First-principles data

[LDA] wurtzite aluminum phosphide, +3% uniaxial strain along [11-20]: volume per atom = 20 A^3/atom
[HSE03] nickel(II) bromide [P-3m1], started as octahedral (1T): maximum local spin moment = 1.582 μB [experimental value: NiBr2 (CdCl2 type, R-3m): ordered moment = 2 μB (for Ni)]